Computed values

- step Ir(acac)3* → Ir(CH3C(O)CC(CH3)O)(acac)2* + H* on the (211) face of iridium precovered by 1.1 acetylacetonate adsorbates per nm², 1.82 nm² cell, acac: acetylacetonate: RPBE//rev-vdW-DF2 (remark: the reactant is unbound in this method, so this means little) activation energy from the adsorbed reactant 0.92 eV